PBEsol+SOC gives the (0001) face of Mn$_{3}$N$_{2}$ (trimanganese dinitride) (R-3c) (9.1 Å slab) an average DOS within approximately ±0.2 eV of the Fermi level of 0.707 states/eV per atom, a max. atomic spin moment m$_{s}$ of 2.583 μB and a maximum absolute site-resolved orbital moment m$_{orb}$ of 0.004 μB.
HSE06 gives the (0 1 0) face of NiCa$_{2}$C$_{2}$ (P-3m1) (4.4 Å slab) an average DOS within approximately ±0.2 eV of the Fermi level of 0.446 states/eV per atom.